First-principles data

formula; symmetry; system; functional; remark; result
Ti4Co7Ge6; Im-3m; Nb dopant on a Ti site (Nb_Ti), 1-in-8 replacement; r²SCAN+rVV10; -; density of states within about 0.4 eV of the Fermi level 0.775 states/eV per atom
SrNbO3; I4/mcm; neutral O vacancy defect (Vac_O) (4-fold site), supercell of 40 atoms; DFT (PBEsol); -; density of states within about 0.4 eV of the Fermi level 0.278 states/eV per atom
MgZnSn2As4; I-4; Ga dopant on a Sn site (Ga_Sn) (site 1 of 2), 1-in-10 replacement; DFT (r2SCAN); -; substitution energy 0.2 eV
CaLa2RuO6; P21/c; neutral interstitial La (La_i), supercell of 40 atoms; DFT (r2SCAN); -; "net spin moment of the cell 5 μB; largest spin moment on one atom 1.256 μB"
Zr3TiSe8; R-3m; -; rVV10; without LO-TO splitting; top optical phonon 252 cm-1
Rh5Pt2; I4/mmm; -; BLYP; -; density of states within about 0.2 eV of the Fermi level 1.500 states/eV per atom
Mo2Ru3Ni; P3m1; (11-20) face, d_slab = 6.8 Å; hybrid DFT (HSE06); -; theoretical band gap 0.0 eV
BiTe2; C2/m; nanosheet, 1-layer; HSE06+D3(BJ); doubtful: it includes the strain energy of another functional's geometry; energy of formation 0.1 eV/atom
Sr4Ca2Pt3Li3; P1; -; hybrid DFT (HSE06); -; volume 32 Å³/atom
Sr2CaMg3; P4/mmm; -; MACE-MPA-0 (machine-learned potential); -; "shear modulus (Hill average) 13.85 GPa; Young's modulus (Hill average) 34.01 GPa; elastic constant C11 30.90 GPa; elastic constant C12 16.20 GPa; elastic constant C13 15.73 GPa; elastic constant C33 30.46 GPa"
Ti2W3; R-3m; (0001) face, d_slab = 13.7 Å; DFT (LDA); -; density of states within about 0.2 eV of the Fermi level 1.153 states/eV per atom
Au6Ag5Ge; C2/m; (010) face, d_slab = 4.3 Å; DFT (PBEsol); -; surface energy 1.2 J/m2
alpha-PbO2; Pbcn; C substituting for O, 1 in 16; DFT (PBEsol); doubtful: the cell isn't fully relaxed; theoretical gap between filled and empty levels 0.092 eV
Cs2I3BrF2; I4mm; -; hybrid DFT (HSE06); -; "density 4.029 g/cm³; mean distance to the nearest neighbour 2.600 Å; lattice constant a 6.276 Å; lattice constant c 16.00 Å; mean distance from I to its 2 nearest neighbours 2.619 Å; mean distance from Br to its 2 nearest neighbours 2.801 Å"
Hf5TaC2; P3m1; N dopant on a C site (N_C) (next to 3 Hf and 3 Ta), dopant: N, 25%; DFT (LDA); -; density of states within about 0.4 eV of the Fermi level 0.813 states/eV per atom
YRuSn2; -; (001)-oriented film, about 11 Å thick, orientation given in the ordered crystal's axes, with indium in place of the outermost tin; DFT (r2SCAN); -; work function 4.0 eV